At the r²SCAN+D3(BJ) level, Cd4ZnS4Te [R3m] shows a formation energy from the elements of -0.75 eV/atom. According to r²SCAN+D3(BJ), a sheet of VPt3S3Se5 [Cm] (2 layers) has a cleaving energy of 0.45 J/m2. According to AM05, Mg4YPt2 [P42/mnm] has an electronic DOS in a window of about ±0.4 eV centered on the Fermi energy of 0.534 states/eV per atom. According to DFT-r2SCAN, Ti4RhCo [P4/mmm] has an electronic DOS in a window of about ±0.2 eV centered on the Fermi energy of 0.629 states/eV per atom, a spin polarisation near the Fermi level of 9.57 % and a largest atomic spin magnetic moment of 1.221 Bohr magnetons.